DFT results

crystal	space group	case	method	result
Ga₄PdSc	P2₁/m, no. 11	Ge_Ga defect (5-fold site), 1 of 16 replaced	HSE06	density of states within about 0.4 eV of the Fermi level 0.243 states/eV per atom
Bi₂AuY (1 0 1)	P4/nmm, no. 129	d_slab = 8.3 Å	PBEsol	work function 4.18 eV